Calculated properties

1. Al5As2Sb3 [R3m], (11-20) surface, 4.2 Å film: PET-OMAD-S (machine-learned potential) E_surf 0.56 J m-2
2. InPd2Ti [#194], (10-10) slab, t_film = 3.8 Å: GGA-PBEsol E_surf 1.88 J m-2
3. InNbHfC [#164], (11-20) slab, t_film = 8.1 Å: SevenNet-0 (machine-learned potential) E_surf 1.78 J m-2
4. AuSrP [#194], (11-20) slab, t_film = 4.3 Å: LAK (remark: doubtful: it includes the strain energy of another functional's geometry) E_surf 0.72 J m-2
5. Sc2S3 [#15], (010) slab, t_film = 21.7 Å: GGA-PBEsol E_surf 0.54 J m-2
6. Zn4AgNi [#12], (100) slab, t_film = 4.3 Å: HSE (remark: doubtful: it includes the strain energy of another functional's geometry) E_surf 1.01 J m-2
7. CaPtSn [P-62m], (10-10) surface, 12.7 Å film: HSE (remark: doubtful: it includes the strain energy of another functional's geometry) E_surf 0.95 J m-2
8. CuIrCa4 [#15], (001) slab, t_film = 10.6 Å: PET-OMAD-S (machine-learned potential) E_surf 0.68 J m-2
9. TiZr5C6 [#12], (100) slab, t_film = 6.9 Å: vdW-DF-C09 (remark: doubtful: it includes the strain energy of another functional's geometry) E_surf 2.06 J m-2
10. Al2PSb [#122], (110) slab, t_film = 10.3 Å: r²SCAN E_surf 0.80 J m-2
11. MgCa2O3 [#71], (001) slab, t_film = 4.9 Å: SevenNet-l3i5+D3(BJ) (machine-learned potential) E_surf 1.82 J m-2
12. RaAs2O6 [P-31m], (10-11) surface, 7.0 Å film: BEEF-vdW (remark: doubtful: it includes the strain energy of another functional's geometry) E_surf 0.38 J m-2